SnGeSi2O8 (Cmmm)
functional: PBEsol
direction-averaged hole mass mh (harmonic mean): 1.350 m₀

Pb2ZrTiO4S2 (I4mm, #107)
functional: LDA
volume per atom: 16.8 A^3/atom

Cd2HgTe3 (P3m1)
functional: PBEsol+D3(BJ)
elastic stiffness coefficient c33: 73.63 GPa
elastic stiffness coefficient c44: 9.99 GPa
VRH Poisson's ratio: 0.384
polycrystalline longitudinal elastic wave velocity vl: 3.127 km/s
transverse elastic wave velocity in the polycrystal: 1.356 km/s
Debye characteristic temperature from elastic data: 142.6 K

WMoO6 (P4/mmm), at 9 GPa
functional: PET-OMat-S (machine-learned potential)
volume per atom: 13.6 A^3/atom